hexagonal InSr3O (space group P63/mmc), (10-10) facet, slab thickness = 12.6 Å | mBEEF | DOS near E_F (about ±0.2 eV): 0.725 states/eV per atom
CuYP, slab cut parallel to the (11-20) plane, ~8 Å thick, indexed on the ordered crystal's axes, outermost Cu replaced by Au | HSE06 | DOS near E_F (about ±0.2 eV): 0.329 states/eV per atom